Task: estimate the r²SCAN+rVV10 result for NaAs4O6I in P6/mmm.
Answer: calculated energy gap 3.0 eV

Q: What does HSE06+D3 give for TlCuAl2Te4 in Amm2?
A: The calculated energy gap is 1.0 eV.